compound  case  functional  remark  result
bare NiSi(010), in the setting Pnma, whose b is the shortest axis  Ta atom (bonded to 5 N) of intact adsorbed Ta(NMe2)5, coverage 0.44 per nm²  r2SCAN ΔSCF on r2SCAN+rVV10 geometries  not checked against measurements; the thin slab distorts; the surface is metastable, as it has a lower form; at best metastable, as a reacted form is lower; less sure for a transition metal in a compound  core-level Ta 4f7/2 binding-energy shift (relative to Ta bonded to 5 N in gaseous Ta(NMe2)5, after adding the adsorbate-free surface's work function) 0.50 eV; initial-state part of the Ta 4f7/2 shift (relative to Ta bonded to 5 N in gaseous Ta(NMe2)5, after adding the adsorbate-free surface's work function) 2.91 eV; final-state (screening) part of the Ta 4f7/2 shift (relative to Ta bonded to 5 N in gaseous Ta(NMe2)5, after adding the adsorbate-free surface's work function) -2.41 eV
clean (100) facet of the cubic polymorph of TaN (distorted structure)  surface Ta atom (bonded to 5 N, and to 2 N of the adsorbate; 0.5 Å below the adsorbate-free surface's top heavy atom) beside intact adsorbed N2, coverage = 0.65/nm2  r2SCAN ΔSCF on r2SCAN+rVV10 geometries  its lab check passed, but had no case like this; the thin slab distorts; the surface is metastable, as it has a lower form; the slab is probably too thin, so it may be 0.4 eV off  Ta 4f7/2 core-level shift with respect to the substrate line -0.03 eV; initial-state part of BE(Ta 4f7/2) − BE(substrate Ta 4f7/2) -0.14 eV; final-state relaxation term in BE(Ta 4f7/2) − BE(substrate Ta 4f7/2) 0.11 eV